Relaxed structures from a DFT study of Ni substituting for Al at the Σ3 (112)[1-10] symmetric tilt grain boundary in L12 Al3Sc

They can include metastable forms and reference structures, such as a clean host or a free molecule. Learned potentials proposed many of the starting structures, and made any amorphous part.

A slab (Al179NiSc60, net moment 0.3 μB), relaxed in r2SCAN with the first 40 atoms held:
240
Lattice="11.5587 7.0782 0 -11.5587 7.0782 0 0 0 37.88" pbc="T T F"
Sc -2.837 4.815 17.928
Sc 2.929 4.818 17.918
Sc -2.837 11.892 17.928
Sc 2.929 11.896 17.918
Al -5.735 4.847 17.97
Al 0.047 4.75 18.023
Al 5.824 4.847 17.97
Al 0.047 11.828 18.023
Al -9.948 7.14 18.99
Al -1.516 7.138 18.99
Al 1.611 7.14 18.99
Al 10.043 7.139 18.99
Al -7.164 7.185 18.992
Al -4.304 7.18 18.992
Al 4.395 7.185 18.992
Al 7.255 7.18 18.992
Sc 0.047 2.251 20.009
Sc 0.047 9.329 20.009
Al -7.126 4.617 20.231
Al -4.346 4.615 20.234
Al 4.433 4.617 20.231
Al 7.213 4.615 20.234
Al -1.445 4.704 20.295
Al 1.534 4.707 20.292
Al -1.445 11.782 20.295
Al 1.534 11.785 20.292
Sc -2.911 2.212 20.728
Sc 2.998 2.212 20.741
Al -5.736 9.197 20.747
Al 5.823 9.198 20.747
Sc -2.911 9.29 20.728
Sc 2.998 9.29 20.741
Al -7.139 6.947 21.748
Al 4.42 6.946 21.748
Al -10.132 7.026 21.709
Al -1.352 7.026 21.714
Al 1.427 7.026 21.709
Al 10.207 7.026 21.714
Al -4.331 6.947 21.751
Al 7.228 6.947 21.751
Al -2.559 7.067 6.471
Al 8.978 7.102 6.463
Al 0.101 0.613 6.6
Al 0.082 7.708 6.61
Al -5.409 6.887 6.651
Al 6.043 6.939 6.797
Al 1.78 2.544 7.081
Al -1.732 9.58 7.143
Al 1.739 9.613 7.125
Al -1.669 2.503 7.166
Al -7.116 9.116 7.197
Al -4.348 9.288 7.24
Al 4.432 9.311 7.261
Al 7.264 9.33 7.317
Sc 0.01 4.949 7.474
Sc -0.091 12.019 7.47
Al -5.769 4.655 8.018
Sc 3.239 4.782 7.965
Sc -3.16 11.883 8.033
Sc 3.02 11.864 8.018
Sc -2.995 4.776 8.101
Ni 5.825 5.18 8.508
Al -9.999 7.169 8.783
Al 1.607 7.153 8.756
Al -1.422 7.164 8.906
Al 10.089 7.169 8.906
Al -7.136 7.124 8.966
Al -4.243 7.194 9.041
Al 4.445 7.187 9.015
Al 7.268 7.196 9.114
Al 2.96 2.439 9.69
Sc 0.067 2.464 9.65
Sc 0.046 9.543 9.653
Al 2.95 9.509 9.709
Al -2.843 2.437 9.789
Al -2.866 9.528 9.755
Sc -5.739 9.579 9.768
Sc 5.834 9.553 9.888
Al 1.501 4.86 10.415
Al 1.436 11.938 10.444
Al -1.339 4.845 10.473
Al -1.405 11.93 10.456
Al -7.208 4.825 10.584
Al -4.287 4.829 10.621
Al 4.399 4.858 10.568
Al 7.236 4.853 10.609
Al 0.056 0.119 11.362
Sc -8.639 7.194 11.428
Al -5.742 7.202 11.435
Al 0.068 7.196 11.358
Sc -2.823 7.181 11.463
Sc 2.924 7.211 11.456
Al 5.821 7.213 11.509
Sc 8.735 7.199 11.506
Al -1.367 2.485 12.246
Al 1.489 2.491 12.209
Al -1.387 9.559 12.231
Al 1.473 9.57 12.224
Al -7.18 9.555 12.266
Al -4.289 9.557 12.276
Al 4.367 9.552 12.319
Al 7.285 9.555 12.332
Sc 0.06 4.85 13.044
Sc 0.039 11.926 13.042
Sc -5.738 4.845 13.093
Al -2.819 4.823 13.086
Al 2.924 4.831 13.057
Sc 5.821 4.843 13.12
Al -2.833 11.898 13.077
Al 2.911 11.909 13.069
Al -10.073 7.213 13.923
Al -7.195 7.214 13.928
Al -4.277 7.212 13.941
Al -1.384 7.212 13.934
Al 1.481 7.215 13.932
Al 10.179 7.213 13.947
Al 4.361 7.216 13.958
Al 7.284 7.217 13.971
Al 0.053 2.48 14.793
Sc 2.94 2.484 14.816
Al -5.734 9.567 14.807
Sc -2.846 9.556 14.829
Al 0.041 9.556 14.791
Sc 2.928 9.563 14.839
Al 5.824 9.577 14.835
Sc -2.835 2.481 14.854
Al 1.476 4.847 15.547
Al -7.187 4.871 15.547
Al 1.473 11.929 15.546
Al -1.38 4.849 15.553
Al -4.28 4.868 15.554
Al 4.373 4.865 15.554
Al 7.277 4.86 15.562
Al -1.383 11.922 15.554
Sc -5.734 7.219 16.408
Sc 5.825 7.218 16.423
Sc 0.048 0.117 16.474
Al -8.612 7.22 16.451
Al -2.856 7.216 16.46
Sc 0.044 7.195 16.474
Al 2.946 7.219 16.458
Al 8.704 7.215 16.468
Al 1.545 2.397 17.444
Al -1.45 9.473 17.448
Al -1.448 2.395 17.459
Al 1.542 9.474 17.452
Al -7.157 9.506 17.553
Al -4.309 9.503 17.564
Al 4.402 9.508 17.565
Al 7.25 9.505 17.579
Al -2.857 4.577 22.625
Al 2.944 4.574 22.624
Al -2.857 11.655 22.625
Al 2.944 11.652 22.624
Sc -5.739 4.564 22.656
Sc 0.046 4.616 22.652
Sc 5.819 4.564 22.656
Sc 0.046 11.694 22.651
Al -1.382 2.222 23.289
Al 1.465 2.22 23.291
Al -4.29 9.28 23.35
Al -1.382 9.3 23.288
Al 1.465 9.298 23.291
Al 7.268 9.28 23.35
Al -7.175 9.281 23.355
Al 4.384 9.28 23.355
Sc -8.63 6.974 24.237
Al -5.73 6.966 24.233
Al 0.036 6.985 24.223
Sc 2.929 6.974 24.237
Al 5.828 6.966 24.233
Al 0.036 14.063 24.223
Sc -2.843 6.972 24.262
Sc 8.715 6.971 24.262
Al -7.177 4.61 25.11
Al -4.293 4.611 25.101
Al -1.4 4.612 25.089
Al 1.488 4.613 25.101
Al 4.381 4.61 25.111
Al 7.265 4.611 25.101
Al -1.399 11.69 25.089
Al 1.488 11.691 25.101
Al -2.841 2.235 25.895
Sc 0.035 2.25 25.861
Al 2.933 2.244 25.914
Sc -5.723 9.32 25.879
Al -2.841 9.313 25.895
Sc 0.035 9.328 25.861
Al 2.933 9.321 25.915
Sc 5.836 9.32 25.879
Al -10.111 6.968 26.729
Al -7.14 6.963 26.731
Al 1.448 6.968 26.728
Al 4.419 6.963 26.731
Al -4.29 6.959 26.797
Al -1.399 6.963 26.791
Al 7.269 6.96 26.797
Al 10.16 6.962 26.791
Sc -2.844 4.563 27.541
Sc -2.843 11.642 27.541
Al -5.717 4.586 27.65
Al 0.028 4.588 27.639
Sc 2.933 4.628 27.608
Al 5.842 4.586 27.65
Al 0.029 11.666 27.64
Sc 2.933 11.706 27.608
Al 1.449 2.274 28.44
Al -7.139 9.352 28.442
Al 1.448 9.352 28.44
Al 4.42 9.352 28.442
Al -1.379 2.227 28.45
Al -4.305 9.303 28.455
Al -1.379 9.305 28.45
Al 7.253 9.303 28.455
Al -8.625 7.114 28.991
Al 2.934 7.114 28.991
Al -2.844 6.848 29.329
Al 8.715 6.848 29.329
Sc -5.774 6.954 29.367
Sc 0.089 6.953 29.363
Sc 5.785 6.954 29.366
Sc 0.089 14.031 29.364
Al -7.058 4.491 30.186
Al -4.261 4.542 30.177
Al -1.426 4.542 30.18
Al 1.365 4.492 30.177
Al 4.502 4.49 30.185
Al 7.298 4.541 30.177
Al -1.426 11.621 30.18
Al 1.366 11.571 30.178
Sc -2.841 2.107 30.911
Sc 2.938 2.116 30.923
Al 0.012 2.339 30.923
Sc -2.84 9.186 30.911
Sc 2.938 9.194 30.923
Al -5.701 9.417 30.929
Al 0.013 9.418 30.922
Al 5.858 9.417 30.928
Al -8.632 6.22 31.404
Al 2.927 6.218 31.402

A slab (Al179NiSc60, net moment 0.8 μB), relaxed in r2SCAN with the first 40 atoms held:
240
Lattice="11.5587 7.0782 0 -11.5587 7.0782 0 0 0 37.88" pbc="T T F"
Sc -2.837 4.815 17.928
Sc 2.929 4.818 17.918
Sc -2.837 11.892 17.928
Sc 2.929 11.896 17.918
Al -5.735 4.847 17.97
Al 0.047 4.75 18.023
Al 5.824 4.847 17.97
Al 0.047 11.828 18.023
Al -9.948 7.14 18.99
Al -1.516 7.138 18.99
Al 1.611 7.14 18.99
Al 10.043 7.139 18.99
Al -7.164 7.185 18.992
Al -4.304 7.18 18.992
Al 4.395 7.185 18.992
Al 7.255 7.18 18.992
Sc 0.047 2.251 20.009
Sc 0.047 9.329 20.009
Al -7.126 4.617 20.231
Al -4.346 4.615 20.234
Al 4.433 4.617 20.231
Al 7.213 4.615 20.234
Al -1.445 4.704 20.295
Al 1.534 4.707 20.292
Al -1.445 11.782 20.295
Al 1.534 11.785 20.292
Sc -2.911 2.212 20.728
Sc 2.998 2.212 20.741
Al -5.736 9.197 20.747
Al 5.823 9.198 20.747
Sc -2.911 9.29 20.728
Sc 2.998 9.29 20.741
Al -7.139 6.947 21.748
Al 4.42 6.946 21.748
Al -10.132 7.026 21.709
Al -1.352 7.026 21.714
Al 1.427 7.026 21.709
Al 10.207 7.026 21.714
Al -4.331 6.947 21.751
Al 7.228 6.947 21.751
Al -2.561 7.115 6.484
Al 9 7.114 6.483
Al 0.109 0.63 6.584
Al 0.108 7.71 6.585
Al -5.5 7.111 6.701
Al 6.065 7.109 6.699
Al 1.718 2.566 7.123
Al 1.719 9.645 7.121
Al -1.657 2.514 7.182
Al -7.132 9.4 7.236
Al 4.428 9.399 7.235
Al -1.658 9.593 7.182
Al -4.277 9.436 7.281
Al 7.282 9.436 7.282
Sc -0.049 4.977 7.472
Sc -0.049 12.055 7.473
Al -5.759 4.739 7.982
Al 5.798 4.74 7.982
Sc 3.021 4.82 8.019
Sc 3.023 11.898 8.018
Sc -2.982 4.817 8.106
Sc -2.984 11.895 8.107
Al -10.012 7.201 8.794
Al 1.546 7.201 8.794
Al -7.165 7.206 8.938
Al -1.416 7.204 8.917
Al 4.394 7.205 8.936
Al 10.143 7.204 8.917
Al -4.236 7.225 9.043
Al 7.322 7.225 9.043
Sc 0.057 2.498 9.682
Al 2.95 2.456 9.706
Al 2.95 9.534 9.705
Sc 0.057 9.576 9.682
Al -2.844 2.46 9.78
Sc -5.725 9.546 9.846
Al -2.844 9.538 9.78
Sc 5.834 9.546 9.846
Al -1.358 4.87 10.491
Al 1.458 4.877 10.46
Al -1.358 11.948 10.49
Al 1.458 11.955 10.459
Al -7.194 4.842 10.57
Al -4.292 4.84 10.613
Al 4.364 4.842 10.57
Al 7.267 4.84 10.614
Al 0.062 0.139 11.379
Sc -8.629 7.207 11.429
Al 0.062 7.218 11.379
Sc 2.93 7.207 11.429
Al -5.74 7.195 11.454
Sc -2.832 7.193 11.476
Al 5.819 7.195 11.454
Sc 8.727 7.193 11.476
Al 1.485 2.496 12.232
Al 1.485 9.575 12.231
Al -1.378 2.487 12.253
Al -7.184 9.548 12.297
Al -4.283 9.548 12.312
Al 4.375 9.548 12.297
Al 7.276 9.548 12.312
Al -1.378 9.566 12.253
Sc -5.737 4.84 13.089
Al -2.827 4.826 13.088
Al 2.92 4.835 13.066
Sc 5.822 4.84 13.09
Sc 0.05 4.855 13.052
Al -2.827 11.904 13.088
Sc 0.051 11.933 13.052
Al 2.92 11.913 13.065
Al -10.071 7.218 13.929
Al -7.194 7.213 13.937
Al -1.385 7.216 13.943
Al 1.487 7.218 13.93
Al 4.364 7.213 13.937
Al 10.174 7.216 13.943
Al -4.278 7.213 13.951
Al 7.28 7.213 13.951
Sc -2.842 2.479 14.847
Al 0.047 2.481 14.799
Sc 2.936 2.484 14.834
Al -5.735 9.572 14.82
Sc -2.842 9.557 14.847
Al 0.047 9.559 14.798
Sc 2.936 9.562 14.834
Al 5.824 9.572 14.82
Al -7.185 4.87 15.548
Al 1.477 4.853 15.547
Al 4.373 4.87 15.548
Al 1.477 11.931 15.547
Al -1.383 4.849 15.555
Al -4.282 4.866 15.556
Al 7.278 4.866 15.555
Al -1.383 11.927 15.555
Sc -5.735 7.219 16.415
Sc 5.824 7.218 16.415
Sc 0.046 0.117 16.476
Al -8.611 7.219 16.455
Al -2.857 7.215 16.464
Sc 0.047 7.196 16.476
Al 2.948 7.219 16.454
Al 8.702 7.215 16.465
Al -1.449 2.395 17.455
Al 1.543 2.396 17.451
Al -1.449 9.473 17.455
Al 1.544 9.474 17.451
Al -7.156 9.507 17.559
Al -4.309 9.503 17.573
Al 4.403 9.506 17.56
Al 7.25 9.503 17.573
Al -2.857 4.573 22.626
Al 2.942 4.576 22.621
Al -2.857 11.656 22.622
Al 2.944 11.652 22.624
Sc -5.739 4.565 22.659
Sc 0.045 4.615 22.653
Sc 5.819 4.564 22.658
Sc 0.049 11.694 22.652
Al -1.383 2.221 23.291
Al 1.464 2.218 23.291
Al -4.29 9.277 23.343
Al -1.38 9.3 23.288
Al 1.465 9.298 23.292
Al -7.176 9.278 23.351
Al 4.384 9.283 23.357
Al 7.267 9.281 23.352
Sc -8.629 6.973 24.241
Al -5.73 6.962 24.237
Al 0.037 6.985 24.224
Sc 2.928 6.975 24.24
Al 5.827 6.971 24.23
Al 0.036 14.063 24.224
Sc -2.843 6.967 24.263
Sc 8.713 6.97 24.267
Al -7.177 4.611 25.116
Al -4.293 4.608 25.104
Al -1.402 4.606 25.09
Al 1.485 4.614 25.102
Al 4.377 4.617 25.104
Al 7.266 4.616 25.089
Al -1.395 11.689 25.084
Al 1.491 11.687 25.101
Al -2.843 2.237 25.899
Sc 0.036 2.247 25.866
Al 2.932 2.246 25.909
Sc -5.723 9.321 25.854
Al -2.838 9.315 25.879
Sc 0.033 9.326 25.866
Al 2.931 9.324 25.92
Sc 5.834 9.327 25.887
Al -10.111 6.966 26.734
Al -7.136 6.965 26.741
Al 1.446 6.971 26.731
Al 4.417 6.973 26.73
Al -4.292 6.953 26.798
Al -1.399 6.961 26.8
Al 7.266 6.969 26.794
Al 10.161 6.962 26.792
Sc -2.834 4.558 27.548
Sc -2.842 11.651 27.518
Al 0.041 4.582 27.646
Sc 2.934 4.638 27.597
Al 5.837 4.589 27.648
Al 0.018 11.663 27.642
Sc 2.92 11.697 27.616
Al -5.717 4.608 27.669
Al 1.469 2.269 28.447
Al -7.172 9.335 28.404
Al -4.25 9.266 28.372
Al -1.37 2.228 28.457
Al -1.404 9.298 28.466
Al 7.251 9.313 28.462
Al 1.427 9.35 28.45
Al 4.415 9.367 28.453
Al -8.634 7.098 28.993
Al 2.935 7.123 28.989
Al -2.825 6.84 29.341
Al 8.703 6.851 29.329
Sc 0.105 6.939 29.369
Sc -5.764 7.013 29.399
Sc 5.777 6.974 29.357
Sc 0.076 14.026 29.362
Al -7.055 4.511 30.194
Al -1.402 4.536 30.185
Al 1.403 4.476 30.185
Al 4.533 4.487 30.212
Al -4.26 4.559 30.192
Al 7.285 4.583 30.166
Al -1.462 11.609 30.163
Al 1.313 11.559 30.193
Ni -5.644 9.631 30.252
Sc -2.829 2.113 30.911
Sc 3.005 2.096 30.913
Al 0.055 2.32 30.925
Sc -2.997 9.205 30.896
Sc 2.914 9.204 30.924
Al -0.053 9.389 30.928
Al 5.854 9.427 30.931
Al -8.679 6.209 31.41
Al 2.954 6.227 31.396
